First-principles data

We ran RPBE//rev-vdW-DF2 on the reaction star-C4* → CCC* + C* on Si-terminated IrSi(011) (axes b < a < c) (star-C4: three bare carbon atoms around a fourth) and found that its activation barrier from the adsorbed reactant is 1.27 eV.

We ran r2SCAN+rVV10//rev-vdW-DF2 on the reaction SiHCl2* → SiCl2* + H* on Si-terminated tetragonal WSi2(112) (remark: the same calculation in rev-vdW-DF2 missed its lab check) and found that its activation barrier from the adsorbed reactant is 0.65 eV.

We ran r2SCAN+rVV10//rev-vdW-DF2 on cleavage of hydrogen from surface-bound CH3CHCHC, with CH2CHCHC and H both staying adsorbed, on RuAl(100) terminated by aluminum (remark: the same calculation in rev-vdW-DF2 missed its lab check; the barrier may be too low, as DFT didn't follow the whole path) and found that its activation barrier from the adsorbed reactant is 1.40 eV.

We ran RPBE//rev-vdW-DF2 on the reaction BBB* → B2* + B* on Al/Rh-terminated RhAl(110) (remark: the barrier may be too low, as DFT didn't follow the whole path) and found that its activation barrier from the adsorbed reactant is 1.27 eV.

When MoOI2* dissociation to MoOI* + I* at the (110) surface of molybdenum is calculated with r2SCAN+rVV10//rev-vdW-DF2 (remark: the same calculation in rev-vdW-DF2 missed its lab check), the activation barrier from the adsorbed reactant is 0.04 eV.

We ran r2SCAN+rVV10//rev-vdW-DF2 on CH3NH2* dissociation to CH2NH2* and H* on NiSi(010) with mixed Ni/Si termination (indexed with b < a < c) (remark: the same calculation in rev-vdW-DF2 missed its lab check) and found that its activation barrier from the adsorbed reactant is 1.42 eV and its energy of the transition state relative to the gas-phase reactant is -0.23 eV.

We ran rev-vdW-DF2 on the reaction SiHN(CH3)2* → SiN(CH3)2* + H* on Si-terminated hexagonal MoSi2(10-11) (remark: this method missed its lab check) and found that its activation barrier from the adsorbed reactant is 0.87 eV.

We ran r2SCAN+rVV10//rev-vdW-DF2 on the reaction Ti(CH3CH(CH3)O)(CH3C(CH3)O)* → Ti(CH3CH(CH3)O)* + CH3C(CH3)O* on Si/Ti-terminated C54-TiSi2(131) (axes a < b < c) (remark: the same calculation in rev-vdW-DF2 missed its lab check; the saddle has no imaginary mode on a rigid slab; the barrier may be too low, as DFT didn't follow the whole path) and found that its activation barrier from the adsorbed reactant is 2.02 eV.

We ran rev-vdW-DF2 on the reaction CH3N(C)CHCN(C)CH3* → CH3N(C)CHC* + CH3NC* on Co(0001) (remark: this method missed its lab check) and found that its activation barrier from the adsorbed reactant is 0.65 eV.

When CH2NH(ads) → CHNH(ads) + H(ads) on Si-terminated RhSi(011) (MnP type, axes b < a < c) is calculated with r2SCAN+rVV10//rev-vdW-DF2 (remark: the same calculation in rev-vdW-DF2 missed its lab check), the activation barrier from the adsorbed reactant is 0.69 eV and the energy of the transition state relative to the gas-phase reactant is -0.99 eV.

When the reaction Ir(EtCp)(cod)* → Ir(cyclo[C(CHCH3)CHCHCHCH])(cod)* + H* on Ir(111) precovered with 5.0 O per nm² (1.61 nm² cell, cod: 1,5-cyclooctadiene) is calculated with optB88-vdW//rev-vdW-DF2 (remark: the same calculation in rev-vdW-DF2 missed its lab check on clean surfaces' barriers), the activation barrier from the adsorbed reactant is 1.03 eV and the energy of the transition state less that on the clean surface, both relative to the gas is 0.14 eV.

When WO2(CH3)Cl* dissociation into WO2Cl* and CH3* on W(110) is calculated with r2SCAN+rVV10//rev-vdW-DF2 (remark: the same calculation in rev-vdW-DF2 missed its lab check; an earlier saddle may be higher; the saddle is mainly another motion than the bond's breaking), the activation barrier from the adsorbed reactant is 0.45 eV.

We ran rev-vdW-DF2 on the reaction CH3CHI* → CH2CHI* + H* on Ru(0001) (remark: this method missed its lab check; a reactant or product has no intact minimum; further bonds break past the saddle) and found that its activation barrier from the adsorbed reactant is 0.02 eV.

When the reaction O2* → 2 O* on Rh(111) precovered with 2.0 CH2CHCH2 per nm² (1.01 nm² cell) is calculated with optB88-vdW//rev-vdW-DF2 (remark: the same calculation in rev-vdW-DF2 missed its lab check on clean surfaces' barriers), the activation barrier from the adsorbed reactant is 0.05 eV and the reverse activation barrier from the separately adsorbed products is 2.72 eV.

When the conversion of Al(N(CH3)2)Cl(ad) to AlCl(ad) + N(CH3)2(ad) on the mixed Al/Ir termination of IrAl(110) is calculated with rev-vdW-DF2 (remark: this method missed its lab check), the activation barrier from the adsorbed reactant is 0.83 eV.

We ran RPBE//rev-vdW-DF2 on the reaction C2H4* → CH2CH* + H* on Si-terminated ZrSi2(021) (axes c < a < b) (remark: the barrier may be too low, as DFT didn't follow the whole path) and found that its activation barrier from the adsorbed reactant is 0.98 eV and its energy of the transition state relative to the gas-phase reactant is 0.46 eV.

When CHCHCHCHCC* decomposition to CCHCHCHCC* + H* over Mo/N-terminated β-Mo2N(001) is calculated with optB88-vdW//rev-vdW-DF2 (remark: the same calculation in rev-vdW-DF2 missed its lab check), the activation barrier from the adsorbed reactant is 0.63 eV.

When the reaction chain-C6* → CCCC* + C2* on Si-terminated PtSi(011) (axes b < a < c) (chain-C6: a chain of bare carbon atoms) is calculated with RPBE//rev-vdW-DF2, the activation barrier from the adsorbed reactant is 2.39 eV.

When the reaction CH3N(C)CHC* → CH3NC* + CHC* on Ni(111) is calculated with rev-vdW-DF2 (remark: this method missed its lab check), the activation barrier from the adsorbed reactant is 1.16 eV.

When the transfer of one hydrogen atom from SiH4* to the surface, leaving SiH3*, on Co/Si-terminated CoSi(100) at an initial coverage of 20.5 Co* per nm² (lateral cell area: 1.17 nm²) is calculated with RPBE//rev-vdW-DF2 (remark: it may split as it lands; the barrier may be too low, as DFT didn't follow the whole path), the activation barrier from the adsorbed reactant is 0.00 eV.

When O–Si bond scission of SiO* to O* + Si* over the Al termination of Al3Ta(110) is calculated with optB88-vdW//rev-vdW-DF2 (remark: the same calculation in rev-vdW-DF2 missed its lab check), the activation barrier from the adsorbed reactant is 0.06 eV and the energy of the transition state relative to the gas-phase reactant is -2.07 eV.

When the reaction SiCl3N(C(CH3)(NCH3))(CH3)* → SiCl2N(C(CH3)(NCH3))(CH3)* + Cl* on Si-terminated CoSi2(111) is calculated with RPBE//rev-vdW-DF2 (remark: a lower, chelated state may have been missed; the saddle is mainly another motion than the bond's breaking; the reactant is unbound in this method, so this means little), the activation barrier from the adsorbed reactant is 0.71 eV.

When the reaction Ti(N(CH3)2)2(Cp)* → Ti(N(CH3)2)2* + (Cp)* on Al-terminated Al3Ti(110) is calculated with r2SCAN+rVV10//rev-vdW-DF2 (remark: the same calculation in rev-vdW-DF2 missed its lab check; may include the slab's own magnetism; the saddle has no imaginary mode on a rigid slab; a much lower path may exist; DFT didn't follow the whole path), the activation barrier from the adsorbed reactant is 1.88 eV.

When the SiH2F2_ads → SiH2F_ads + F_ads step on the Ru/Si-terminated surface of CsCl-type RuSi(110) is calculated with optB88-vdW//rev-vdW-DF2 (remark: the same calculation in rev-vdW-DF2 missed its lab check; it probably has a faster way to split), the activation barrier from the adsorbed reactant is 1.13 eV and the energy of the transition state relative to the gas-phase reactant is -0.30 eV.

When the reaction Al(CH3)3* → Al(CH3)2* + CH3* on Al/Ni-terminated NiAl(110) precovered with 4.3 CO per nm² (lateral cell area: 0.94 nm²) is calculated with optB88-vdW//rev-vdW-DF2 (remark: the same calculation in rev-vdW-DF2 missed its lab check on clean surfaces' barriers), the activation barrier from the adsorbed reactant is 0.23 eV, the energy of the transition state relative to the gas-phase reactant is -0.78 eV and the energy of the transition state less that on the clean surface, both relative to the gas is -0.05 eV.

We ran rev-vdW-DF2 on the surface reaction TiI3(a) → TiI2(a) + I(a) on the Si termination of TiSi(210) (unit cell axes b < c < a) (remark: this method missed its lab check; the top lies below the separated reactants or products) and found that its activation barrier from the adsorbed reactant is 0.49 eV.

When the reaction cyclo[C(CF3)CHC(CF3)OSiHO]* → SiHOC(CF3)(CHC(CF3)(O))* on Cu(111) is calculated with optB88-vdW//rev-vdW-DF2 (remark: the same calculation in rev-vdW-DF2 missed its lab check), the activation barrier from the adsorbed reactant is 1.06 eV.

When the elementary step CH3Cl* → CH3* + Cl* at the Al/Sc-terminated (111) surface of Al3Sc is calculated with rev-vdW-DF2 (remark: this method missed its lab check), the activation barrier from the adsorbed reactant is 0.56 eV and the energy of the transition state relative to the gas-phase reactant is -0.04 eV.

When cleavage of chlorine from surface-bound SiCl2OCH3, with SiClOCH3 and Cl both staying adsorbed, on TaSi2(10-12) terminated by silicon is calculated with rev-vdW-DF2 (remark: this method missed its lab check; the surface itself rearranges), the activation barrier from the adsorbed reactant is 0.42 eV.

When Ta(HBr)(NH)Br3* → Ta(NH)Br3* + HBr* on the N-terminated ε-TaN(10-11) surface is calculated with r2SCAN+rVV10//rev-vdW-DF2 (remark: the same calculation in rev-vdW-DF2 missed its lab check), the activation barrier from the adsorbed reactant is 0.13 eV.